trigonal ZnHfN<sub>2</sub> (No. 156), +4.5% [0001] uniaxial strain by HSE06 hybrid DFT → computed energy gap 2.72 eV
monoclinic Sr<sub>2</sub>GeO<sub>4</sub> (No. 11) by HSE06 hybrid DFT → computed energy gap 5.38 eV
tetragonal FrCs<sub>4</sub>HBr<sub>4</sub> (No. 87) by HSE06 hybrid DFT → computed energy gap 3.79 eV
tetragonal RbKSe (No. 131) by GW (G₀W₀@HSE06) → computed energy gap 3.64 eV
rhombohedral In<sub>3</sub>Al<sub>2</sub>NP<sub>4</sub> (No. 160) by DFT (PBEsol) → computed energy gap 0.00 eV
hexagonal CrN<sub>2</sub> (No. 194) by r2SCAN meta-GGA → computed energy gap 0.75 eV
LiAgLuBiTe₄ (P2/m) by AM05 → computed energy gap 0.00 eV
tetragonal Si<sub>3</sub>CGe<sub>2</sub> (No. 119), -3.6% [110] uniaxial strain by optPBE-vdW → computed energy gap 0.00 eV
tetragonal Sc<sub>2</sub>Te (No. 139) by r2SCAN meta-GGA → computed energy gap 0.00 eV
monoclinic ordered Sc<sub>0.4</sub>In<sub>0.2</sub>Al<sub>0.2</sub>Ga<sub>0.2</sub>N (No. 8) by DD-r2SCANH → computed energy gap 3.25 eV
rhombohedral K<sub>2</sub>AgYI<sub>6</sub> (No. 146) by evGW0@PBEsol → computed energy gap 4.44 eV
Ta3Au2 (I4/mmm) by HSE12 → computed energy gap 0.00 eV
MgCdSSe (P3m1) by GLLB-SC → computed energy gap 2.55 eV
trigonal BeZnSe<sub>2</sub> (No. 156) by OFR2 → computed energy gap 2.49 eV
CuAu-ordered Al<sub>0.5</sub>Ga<sub>0.5</sub>N (No. 115) by PBE0 → computed energy gap 4.87 eV
SnWO5 (Amm2), on the lattice of IrWO5 by HSE06 hybrid DFT (remark: doubtful) → computed energy gap 0.83 eV